Crystal	Case	Theory	Remark	log10 of the reverse rate constant in s⁻¹ at 300 °C, per site at unit coverages
elementary step HCHO* → HCO* + H* on C2H5-covered Ru(0001) with 5.9 preadsorbed C2H5 per nm²	1.02 nm² cell	harmonic transition-state theory on rev-vdW-DF2	this method missed its lab check on clean surfaces' barriers; the layer rearranges into a higher form than its reference, and a lower one may exist; an adsorbed state may be short-lived	8.1
surface step BH3* + F* → BH2* + HF* on an Rh(111) slab carrying 11.9 preadsorbed F atoms per nm²	1.01 nm² cell	harmonic transition-state theory on optB88-vdW//rev-vdW-DF2	the same calculation in rev-vdW-DF2 missed its lab check on clean surfaces' barriers; an adsorbed state may be short-lived; only an estimate, as no saddle converged	-8.7